Simulation summary

According to DFT-LDA, V3Pd4 in P6/mmm has a formation energy of -0.2 eV/atom.
According to r2SCAN+rVV10, Zn2SiO4 in Imma has a formation energy of -2.2 eV/atom. When Zn2SiO4 (R-3) is measured, the formation enthalpy is -1636.7 kJ/mol, or -2.4233 eV/atom (298 K).
At the MACE-MPA-0+D3(BJ) (machine-learned potential) level, ScOBr in Imma shows a formation energy of -2.9 eV/atom.
According to DFT (PBEsol), Ge₃Pb₁₁ in R3m has a formation energy of 0.3 eV/atom.
At the r2SCAN meta-GGA level, MgAl₂Te₄ in P4/nbm shows a formation energy of -0.5 eV/atom.
According to HSE06 hybrid DFT, Cu₂In₂S₃Te in C2 (remark: doubtful: it includes the strain energy of another functional's geometry) has a formation energy of -0.5 eV/atom.
According to DFT (PBEsol), Ti2Ge3C5 in R3m has a formation energy of 0.2 eV/atom.
According to PET-OMAD-S (machine-learned potential), Ir₂Ag₅ in C2/m has a formation energy of 0.4 eV/atom.
According to r2SCAN+rVV10, hafnium disilicide (HfSi₂) in P6₂22 has a formation energy of -0.5 eV/atom.
According to r2SCAN+D3(BJ), YAgS2 in P2/m has a formation energy of -1.6 eV/atom.
According to SCAN, ScIn₂Al in P4/mmm (remark: doubtful: it includes the strain energy of another functional's geometry) has a formation energy of -0.4 eV/atom.
At the DFT-LDA level, Pb₂LaNbO₆ in I4/m (remark: doubtful: it includes the strain energy of another functional's geometry) shows a formation energy of -2.5 eV/atom.
At the HSE06 hybrid DFT level, MgCd2Hg2Se5 in I-4m2 shows a formation energy of -0.7 eV/atom.
According to DFT-LDA, In₆PSb₅ in C222 (remark: doubtful: it includes the strain energy of another functional's geometry) has a formation energy of -0.1 eV/atom.
According to DFT (PBEsol), ScAlRu₂ in Fm3̄m has a formation energy of -0.5 eV/atom.
According to DFT-LDA, HfMnAu₄ in C2/m (remark: doubtful: it includes the strain energy of another functional's geometry) has a formation energy of -0.2 eV/atom.
According to DFT (PBEsol), Ti₄PtAg in P4/mmm has a formation energy of -0.4 eV/atom.
According to HSE06 hybrid DFT, ordered HgSe₀.₁₂₅Te₀.₈₇₅ in P3m1 has a formation energy of -0.3 eV/atom.
According to BLYP, Mo₂IrSi₃ in P4/mmm (remark: doubtful: it includes the strain energy of another functional's geometry) has a formation energy of 0.1 eV/atom.
At the HSE06 hybrid DFT level, TiCrN in P4/nmm shows a formation energy of -0.9 eV/atom.
At the BEEF-vdW level, Ca₂HfTaN₄ in P2/m shows a formation energy of -1.4 eV/atom.
At the optB86b-vdW level, HfZrTa₂N₂ in Imma (remark: doubtful: it includes the strain energy of another functional's geometry) shows a formation energy of -1.3 eV/atom.
At the SCAN level, SrRuP in P4/nmm (remark: doubtful: it includes the strain energy of another functional's geometry) shows a formation energy of -0.9 eV/atom.
At the vdW-DF-cx level, L11 PdPt shows a formation energy of 0.0 eV/atom.
According to r2SCAN meta-GGA, TiMoCu₆ in P4/mmm has a formation energy of 0.2 eV/atom.
According to r2SCAN meta-GGA, Mg₄GaSn in P4/mmm has a formation energy of -0.2 eV/atom.
According to RPA@r2SCAN, TaCr₂N in Cmmm has a formation energy of -0.4 eV/atom.
At the r2SCAN+rVV10 level, Pb₃SnTe₄ in R3̄m (remark: doubtful: it includes the strain energy of another functional's geometry) shows a formation energy of -0.4 eV/atom.
At the rev-vdW-DF2 level, Sc₅AgSe₈ in F4̄3m shows a formation energy of -1.5 eV/atom.
At the DFT (PBEsol) level, Fe₅Si in Cmmm (remark: doubtful: it relaxed to a cell whose proportions differ from the given one's by over 8%) shows a formation energy of -0.2 eV/atom.
According to BEEF-vdW, InZn₃GaSe₆ in R3m has a formation energy of -0.6 eV/atom.
According to HSE06 hybrid DFT, AuPd₄In in P3m1 has a formation energy of -0.2 eV/atom.